DFT results

r2SCAN+D3(BJ) run on TaWMo2Se8 (space group Imm2) finished: electronic DOS in a window of about ±0.4 eV centered on the Fermi energy = 0.249 states/eV per atom
BEEF-vdW run on HfMoN (space group P4/nmm), C-on-N substitution, 1 in 8 finished: electronic DOS in a window of about ±0.4 eV centered on the Fermi energy = 0.437 states/eV per atom
mBEEF run on Nb3WAl2C2 (space group P3m1), P-on-C substitution (next to 6 Nb), 1 in 8 finished: electronic DOS in a window of about ±0.4 eV centered on the Fermi energy = 0.396 states/eV per atom
DFT-PBEsol run on FeB-type TiSi (space group Pnma), Cd-on-Si substitution, 1 in 16 finished: electronic DOS in a window of about ±0.4 eV centered on the Fermi energy = 0.471 states/eV per atom
DFT-HSE06 run on ordered BaMg1.5Zn0.5 (space group R-3m), Cu-on-Mg substitution, 1 in 12 finished: electronic DOS in a window of about ±0.4 eV centered on the Fermi energy = 0.765 states/eV per atom
DFT-r2SCAN run on AgCr4MnSe8 (space group I-4m2), S-on-Se substitution (next to 3 Cr and 1 Mn), 1 in 16 finished: electronic DOS in a window of about ±0.4 eV centered on the Fermi energy = 0.269 states/eV per atom, spin polarization near EF = 66.00 %, total spin moment ms of the cell = 32 μB, highest spin moment of any atom = 4.286 μB
r2SCAN+SOC run on La4BiTe7 (space group P-4m2), neutral La-site vacancy (next to 9 Te), 24-atom cell finished: electronic DOS in a window of about ±0.4 eV centered on the Fermi energy = 0.348 states/eV per atom
DFT-r2SCAN run on Ba2Zn3In4Sn (space group P-4m2) finished: electronic DOS in a window of about ±0.4 eV centered on the Fermi energy = 0.351 states/eV per atom
DFT-PBEsol run on ZrRhAs (space group P31m), neutral Rh-site vacancy, 27-atom cell finished: electronic DOS in a window of about ±0.4 eV centered on the Fermi energy = 0.550 states/eV per atom
optPBE-vdW run on L12 VCo3 finished: electronic DOS in a window of about ±0.4 eV centered on the Fermi energy = 0.993 states/eV per atom
r2SCAN+rVV10 run on W2Cr2CN3 (space group P-6m2), Mo-on-W substitution, 12.5% Mo finished: electronic DOS in a window of about ±0.4 eV centered on the Fermi energy = 0.546 states/eV per atom
r2SCAN+SOC run on Sc3GeTe2 (space group C2/c) finished: electronic DOS in a window of about ±0.4 eV centered on the Fermi energy = 0.404 states/eV per atom
rev-vdW-DF2 run on MgCu6Si2 (space group P4/mmm), neutral Mg interstitial, 36-atom cell finished: electronic DOS in a window of about ±0.4 eV centered on the Fermi energy = 0.275 states/eV per atom
DFT-PBEsol run on NbRuCu (space group I4mm), Ta-on-Nb substitution, 1 in 9 finished: electronic DOS in a window of about ±0.4 eV centered on the Fermi energy = 0.698 states/eV per atom
DFT-HSE06 run on Hf18BiSi11 (space group Amm2) finished: electronic DOS in a window of about ±0.4 eV centered on the Fermi energy = 0.470 states/eV per atom
DFT-PBEsol run on AgMnTiS4 (space group Imma) finished: electronic DOS in a window of about ±0.4 eV centered on the Fermi energy = 0.498 states/eV per atom, highest spin moment of any atom = 3.012 μB
OFR2 run on CaAg3Ga3 (space group P2_1/m) finished: electronic DOS in a window of about ±0.4 eV centered on the Fermi energy = 0.363 states/eV per atom
r2SCAN+D3(BJ)-ATM run on LaRhSiN (space group P4/nmm), neutral La-on-Rh antisite, 32-atom cell finished: electronic DOS in a window of about ±0.4 eV centered on the Fermi energy = 0.329 states/eV per atom
DFT-PBEsol run on V4AgTe8 (space group F-43m) finished: electronic DOS in a window of about ±0.4 eV centered on the Fermi energy = 0.571 states/eV per atom, spin polarization near EF = 19.42 %, Hill-averaged shear modulus GH = 17.54 GPa, Young's modulus (Voigt–Reuss–Hill average) = 47.52 GPa, C11 = 78.28 GPa, C12 = 42.66 GPa
r2SCAN+SOC run on Sr2Ir4SnSb3 (space group P-4m2), neutral Sb-site vacancy (4-fold site), 30-atom cell finished: electronic DOS in a window of about ±0.4 eV centered on the Fermi energy = 0.579 states/eV per atom
DFT (LDA) run on W5Mo3 (space group Pmm2) finished: electronic DOS in a window of about ±0.4 eV centered on the Fermi energy = 0.553 states/eV per atom
DFT-r2SCAN run on WAl5 (space group P6_322), vanadium-on-Al substitution (site 1 of 3), 1 in 40 finished: electronic DOS in a window of about ±0.4 eV centered on the Fermi energy = 0.243 states/eV per atom
r2SCAN+rVV10 run on Ti2TaMoCo8 (space group Pmm2), Hf-on-Ti substitution (next to 12 Co, 2 Ta and 2 Ti), 1 in 4 (remark: doubtful) finished: electronic DOS in a window of about ±0.4 eV centered on the Fermi energy = 0.997 states/eV per atom, spin polarization near EF = -21.66 %, total spin moment ms of the cell = 23.38 μB, highest spin moment of any atom = 1.609 μB
SOGGA11 run on Ca2Cu4Zn3Al (space group P-4m2), neutral Al-on-Cu antisite (site 3 of 3), 30-atom cell finished: electronic DOS in a window of about ±0.4 eV centered on the Fermi energy = 0.433 states/eV per atom